DFT results

clean Ru(0001), reaction Ru(EtCp)2 → C14H17Ru* + H* (by C-H scission; Ru(EtCp)2 = bis(ethylcyclopentadienyl)ruthenium) at a full inhibitor layer of trimethoxy(propyl)silane (bound by Si(nPr)(OMe)3 → SiC6H15O3* + ½ H2; 1.9 per nm²), less one molecule per cell,, 1.57 nm² periodic slab, gas held at 10 Pa by transition-state theory on rev-vdW-DF2//r²SCAN+rVV10 (remark: not checked against measurements; assumes that the H is carried off; with estimated vibrations) → log10(net TOF / s⁻¹) at 150 °C, without competing reactions 4.2, log10(net TOF / s⁻¹) at 250 °C, without competing reactions 4.1, log10(net TOF / s⁻¹) at 350 °C, without competing reactions 4.1